Within transition-state theory on r2SCAN+rVV10 (no better than guessing on published processes), the initial uptake of HfCl4 after the inhibitor (dimethylamino)trimethylsilane (100 Pa; a layer with a one-molecule gap in each cell wherever it stays) on Co(0001), with a full layer of H in fcc hollows versus amorphous SiO2 with 4.1 OH per nm² (precursor partial pressure 10 Pa) (remark: this method missed its lab check on sticking probabilities; first steps on ideal surfaces, not a film's selectivity; one patch of a glass that a learned potential made; the limits are for a further step that takes 1 s or no time; the slab has a lower form; this approach missed its lab check on selectivity; uptake on H-covered Co may be too high; uptake on SiO2 may be too high) is found to have a lower limit of log10 of the uptake rate on H-covered Co over that on SiO2 (150 °C) of -17.8, a lower limit of log10 of the uptake rate on H-covered Co over that on SiO2 (250 °C) of -16.9, a upper limit of log10 of the uptake rate on H-covered Co over that on SiO2 (150 °C) of -6.7 and a upper limit of log10 of the uptake rate on H-covered Co over that on SiO2 (250 °C) of -5.6.